Calculated properties

Calculations on a Cu-on-Zn substitution in dipotassium tetrabromozincate (K₂ZnBr₄) in P2₁/m (x_Cu = 25%) with HSE yield a theoretical widest gap near the Fermi level of 2.972 eV, a theoretical gap between filled and empty levels of 1.948 eV, a net spin moment of the cell of 1 μB and a largest spin moment on one atom of 0.620 μB.
Calculations on Cl substituting for F (site 6 of 6) in ZnAs2F12 in P-1 (1 in 36) with HSE06+D3(BJ) yield a theoretical widest gap near the Fermi level of 4.201 eV and a theoretical gap between filled and empty levels of 4.201 eV.
With GGA-PBEsol, we obtain for the (101̄0) surface plane of francium thorium iodide (Fr₂ThI₆) in P3̄m1 (film thickness 7.3 Å) an ionization potential of 5.5 eV.
Calculations on a neutral missing La atom in Mg-La-Pd compound MgLa₂Pd₂ in P4/mbm (30-atom cell, chemical potentials of the pure elements) with SG4 (remark: doubtful: it includes the strain energy of another functional's geometry) yield a formation energy of 3.5 eV.